Simulation summary

Ba3ZnO4 (space group R-3c) was studied in HSE06, with r²SCAN's spin-orbit correction, where its calculated energy gap of the photodiode's absorbing layer equals 3.47 eV.